polar Pca2₁ phase of Hf0.5Zr0.5O2 with 3.12 cat.% Mg and compensating vacancies on 1.56% of O sites, (111) layer strained biaxially by -2%, random alloy modelled by a single Zr16Hf15MgO63 SQS, no domain walls, long axis as 1 and polarization direction as 3, fluorite taken as the nonpolar reference | PBEsol (remark: not checked against measurements) | d33,eff of a clamped film along the film normal -3.19 pm/V